Simulation summary

## amorphous InGaZnO4 (cooled at 270 K/ps), H atom (neighbours Ga at 1.74 Å (which has 4 O), In at 1.97 Å (4 O); nearest O at 2.45 and 2.50 Å) at an O vacancy holding two H (charge 0; as two H on metals; the missing O was bonded to 2 In and 2 Ga; nearest metals Ga at 1.8 Å, In at 2.1 Å, Ga at 2.4 Å, In at 2.5 Å and In at 3.6 Å)
r²SCAN results
remark: such values missed their lab check, which had only other elements; a learned potential made the glass
C_Q(²H): 0.068 MHz
quadrupolar asymmetry parameter ηQ: 0.06